Simulation summary

YTi<sub>2</sub>Co<sub>2</sub> (space group I4/mmm), (100) slab, 8.2 Å slab / HISS / calculated bandgap energy: 0.00 eV
Hf<sub>5</sub>NbRu<sub>6</sub> (space group Immm), (001) slab, 6.8 Å slab / r²SCAN / calculated bandgap energy: 0.00 eV
CaAg<sub>2</sub>GaS<sub>4</sub> (space group I-42m), (100) slab, 13.6 Å slab / r²SCAN / surface energy per unit area: 0.42 J/m2
BaLaPd2Sb2 (space group P-3m1), Bi substituting for Sb, 1 in 8 / HSE / substitution energy E<sub>sub</sub>: 0.59 eV
Ra<sub>2</sub>ZrO<sub>4</sub> (space group I4/mmm), (001) slab, 13.8 Å slab / GGA-PBEsol / ionization potential (IP): 3.57 eV
Zr<sub>2</sub>VTe<sub>6</sub> (space group C2/m) / rVV10 / net spin moment: 0.18 μ_B/atom
MgMn2Rh3 (space group P4/mmm), (110) surface, 8.5 Å film / HSE / vacuum work function: 4.31 eV
Ta<sub>3</sub>TeI<sub>7</sub> (space group P6<sub>3</sub>mc), nanosheet, 1 ML / MGGAC (remark: doubtful) / electron affinity (EA): 4.74 eV
ScHfCoZn (space group P4mm) / PET-OMat-S (machine-learned potential) / lowest zone-center optical phonon frequency (negative if imaginary): 110.1 cm-1
Ta<sub>2</sub>PtPd<sub>4</sub> (space group C2/m), (100) slab, 8.9 Å slab / r2SCAN+SOC / vacuum work function: 4.49 eV
ordered Y<sub>3</sub>Ta<sub>0.5</sub>Nb<sub>0.5</sub>O<sub>7</sub> (space group C2/m), point defect V<sub>O</sub><sup>0</sup> (site 2 of 5), 44-atom simulation cell / DD-PBE0 / calculated largest energy gap near the Fermi level: 2.753 eV / calculated HOMO-LUMO energy gap ΔE<sub>HL</sub>: 2.546 eV
cubic GaAs / DSH / calculated largest energy gap near the Fermi level: 1.689 eV / calculated HOMO-LUMO energy gap ΔE<sub>HL</sub>: 1.689 eV; vs observed: band gap 1.42 eV (300 K, bulk)
Hf<sub>2</sub>ZrPd<sub>4</sub>Si<sub>4</sub> (space group Immm) / SevenNet-l3i5 (machine-learned potential) / compression modulus: 176 GPa
Sc<sub>4</sub>Ru<sub>3</sub>Fe (space group I4/mmm), (100) slab, 4.5 Å slab / HSE (remark: doubtful: it includes the strain energy of another functional's geometry) / surface energy per unit area: 1.86 J/m2
Pt<sub>8</sub>Ag (space group P-31m), (0001) slab, 13.6 Å slab / r2SCAN+rVV10 / vacuum work function: 5.80 eV
Ga<sub>3</sub>N<sub>2</sub>P (space group Cm), point defect Sb<sub>N</sub> (site 3 of 4), on 1 of 12 sublattice sites / MGGAC / calculated largest energy gap near the Fermi level: 0.598 eV / calculated HOMO-LUMO energy gap ΔE<sub>HL</sub>: 0.598 eV
Zr<sub>2</sub>V<sub>3</sub>Pt (space group P6<sub>3</sub>/mmc), point defect Vac<sub>V</sub><sup>0</sup>, 36-atom supercell, referenced to the pure elements / r2SCAN+SOC (remark: doubtful: it includes the strain energy of another functional's geometry) / formation enthalpy: 2.81 eV
ordered In<sub>0.25</sub>Al<sub>0.75</sub>As (space group P3m1), point defect Al<sub>In</sub><sup>0</sup>, 32-atom supercell, referenced to the pure elements / PBEsol+D3 (remark: doubtful: it includes the strain energy of another functional's geometry) / formation enthalpy: -0.63 eV
Ta<sub>4</sub>AlC<sub>3</sub> MAX phase, point defect Cu<sub>Al</sub>, Cu doping level: 25% / r²SCAN / cell parameter a: 3.125 Å / c-axis lattice parameter: 24.01 Å / doped-site bond distance d<sub>avg</sub>, averaged over the 12 nearest neighbours: 2.936 Å / change in cell volume per atom: -0.704 %
(110)-oriented ThCs₂H₂S₄ surface (space group P-1), 9.8 Å thick film / optPBE-vdW / electron affinity (EA): 2.31 eV
Mg<sub>2</sub>AuGaSe<sub>4</sub> (space group I-42m), (100) slab, 5.9 Å slab / GGA-PBEsol / electron affinity (EA): 4.40 eV
GeAs2Te4 (space group R-3m), sheet, 1 layer / HSE / effective mass of electrons: 0.06 m₀
L12 TaRh<sub>3</sub>, point defect Bi<sub>Ta</sub>, on 1 of 8 sublattice sites / r2SCAN+rVV10 / substitution energy E<sub>sub</sub>: 2.56 eV
Ge<sub>5</sub>Si (space group P31m), point defect C<sub>Si</sub>, on 1 of 6 sublattice sites / GGA-PBEsol / substitution energy E<sub>sub</sub>: 1.80 eV
Hf<sub>3</sub>Si<sub>2</sub> (space group P4/mbm), point defect Mg<sub>Hf</sub> (4-fold site), on 1 of 24 sublattice sites / r2SCAN+SOC / mean density of states in a window of roughly ±0.4 eV centred on E<sub>F</sub>: 0.589 states/eV per atom
RbMn<sub>4</sub>CrS<sub>8</sub> (space group Cm) / GGA-PBEsol / mean density of states in a window of roughly ±0.4 eV centred on E<sub>F</sub>: 0.571 states/eV per atom / spin polarisation near the Fermi level: -36.73 % / largest single-site spin moment (m<sub>max</sub>): 2.582 μ_B / enthalpy of mixing ΔH<sub>mix</sub> from the C2/m end members RbCr<sub>5</sub>S<sub>8</sub> and RbMn<sub>5</sub>S<sub>8</sub>: 4.313 meV atom⁻¹
Au<sub>3</sub>Te<sub>6</sub>BrCl<sub>2</sub> (space group P1) / DFT-LDA (remark: doubtful: it includes the strain energy of another functional's geometry) / enthalpy of mixing ΔH<sub>mix</sub> from the Cm end members AuTe<sub>2</sub>Cl and AuTe<sub>2</sub>Br: 2.602 meV atom⁻¹
Sr<sub>4</sub>Pd<sub>5</sub>Zn<sub>3</sub> (space group P-6m2) / OFR2 / mean density of states in a window of roughly ±0.4 eV centred on E<sub>F</sub>: 0.386 states/eV per atom
TaMoRu₃Pt₃ (space group P-6m2, #187) / r2SCAN+rVV10 / mean density of states in a window of roughly ±0.4 eV centred on E<sub>F</sub>: 0.582 states/eV per atom
NbO<sub>2</sub> (space group P2<sub>1</sub>/c) / HSE12s / calculated smallest direct gap: 1.635 eV
IrPt<sub>2</sub>Al<sub>3</sub> (space group Fmmm), point defect Ge<sub>Al</sub> (next to 4 Al, 2 Ir and 6 Pt), on 1 of 12 sublattice sites / OFR2 / mean density of states in a window of roughly ±0.4 eV centred on E<sub>F</sub>: 0.253 states/eV per atom
ZrTi3Nb3 (space group P21/m), (010) surface, 11.8 Å film / HSE / mean density of states in a window of roughly ±0.2 eV centred on E<sub>F</sub>: 1.036 states/eV per atom